{"compound": "a-Ge35Te34S31", "method": "r2SCAN+rVV10", "remark": "a learned potential made the glass", "electronic dielectric constant": 10.1, "static dielectric constant": 17.1}
{"compound": "amorphous 37In2O3-34.2SnO2-28.8ZnO (mol%)", "method": "r2SCAN+rVV10", "remark": "a learned potential made the glass", "electronic dielectric constant": 4.45, "static dielectric constant": 15.8}